When HgPd2Ag [Fm-3m] is calculated with PET-OMat-S (machine-learned potential), the volume per atom is 17.3 Å³ per atom.

We ran DFT (r2SCAN) on B2 Ru1 [Pmmn] and found that its formation energy is -0.31 eV per atom.